{"formula": "SnSi₅", "sg": "I4̄m2", "case": "neutral Si_Sn center, cell size N_atoms = 30", "xc": "PBEsol", "average outward breathing displacement of the defect's nearest neighbours [Å]": -0.172, "greatest distance moved by any host atom [Å]": 0.173}